Simulation summary

trigonal Ga2Tl2Se3Te (P3m1) by PBE+D3(BJ) → heat of formation -0.27 eV per atom
tetragonal Ni-Mn-Ag compound Ni4MnAg3 (I4/mmm) by GGA-PBE → heat of formation 0.22 eV per atom